[rev-vdW-DF2] CdCl2-type CoCl2 (R-3m), atomically thin sheet, 2 layers: cleavage energy = 0.24 J/m²
[PET-OMat-S (machine-learned potential)] Fe3PtPd2 (P4/mmm): formation energy = -0.12 eV per atom
[r²SCAN] HfTi2VO8 (Pm), Va_O× defect (site 6 of 8), 24-atom cell: net spin moment of the cell = 2 μB, largest spin moment on one atom = 0.989 μB
[r²SCAN] Ta4Co2N (Fd-3m), B_i× defect, 28-atom cell: density of states within about 0.4 eV of the Fermi level = 0.678 states/eV per atom, spin polarisation near the Fermi level = -23.58 %, net spin moment of the cell = 9.227 μB, largest spin moment on one atom = 1.282 μB
[GGA-PBE] Pb6S5Se (P-3m1): lattice constant a = 4.271 Å, lattice constant c = 20.93 Å
[GGA-PBEsol] HfVO4 (010) surface (Cmmm), 9.9 Å film: magnetic moment = 0.17 μB per atom
[GGA-PBEsol] zinc-blende CdS (F-43m): shear modulus (Hill average) = 17.39 GPa, Young's modulus (Hill average) = 47.71 GPa, elastic constant C11 = 74.48 GPa, elastic constant C12 = 55.67 GPa, elastic constant C44 = 26.23 GPa, Poisson's ratio (Hill average) = 0.372; vs measured: CdS (P63mc): shear modulus = 15 GPa; CdS (hexagonal, P63mc): Young's modulus = 42 GPa (293 K, polycrystal average from single-crystal data), Poisson's ratio = 0.38 (293 K, polycrystal average from single-crystal data)
[GGA-PBEsol] SrHfSb2 (R-3m), Ge_Sb defect, 1 in 14: substitution energy = 0.67 eV
[Stillinger-Weber (force field)] wurtzite ZnSe (10-10) surface (P63mc), 10.5 Å film: surface energy = 0.82 J/m²; vs measured: ZnSe (F-43m): surface energy = 0.6 J/m² ((110) face, fracture energy, fracture experiments)
[HSE06@PBE] theta-Al2O3 (100) surface, 5.8 Å film: ionization energy = 8.37 eV
[GGA-PBEsol] SnSiO4 (I41md): formation energy = -2.17 eV per atom
[HSE06@PBE] W2MoS4Se2 (Cm), atomically thin sheet, 1 layer: computed band gap = 2.33 eV